Calculated properties

diamond cubic Si [Fd-3m], Se on Si's site next to a vacancy of Si, in its lowest form at each charge by HSE06 (remark: the spin is unsure) -> (−1/0) defect level above the top of the valence band 1.03 eV, ∂(ε(0/-1) − E_VBM)/∂P -31 meV/GPa, ∂(E_CBM − ε(0/-1))/∂P 13 meV/GPa
corundum (alumina), interstitial Ni atom, M_tot = 2 μ_B at q = +2, M_tot = 1 μ_B at q = +1 by r2SCAN (remark: this method missed its lab check) -> (+1/+2) defect level above the top of the valence band 3.84 eV, (+1/+2) defect level below the bottom of the conduction band 3.31 eV
monoclinic hafnium oxide [P2_1/c, No. 14], interstitial Ni atom, M_tot = 1 μ_B at q = -1, M_tot = 0 μ_B at q = -2 by r2SCAN (remark: one charge is never the lowest (negative U); this method missed its lab check) -> (−2/−1) defect level above the top of the valence band 4.12 eV, (−2/−1) defect level below the bottom of the conduction band 0.46 eV
ordered Hf0.5Zr0.5O2 [Pc, No. 7], complex of an interstitial H atom and a W dopant on a Hf site, total magnetic moment 2 μB for q = -1 and 1 μB for q = -2, metastable configuration at q = -1 by DD-r2SCAN -> (−2/−1) defect level above the top of the valence band 5.00 eV, (−2/−1) defect level below the bottom of the conduction band 1.33 eV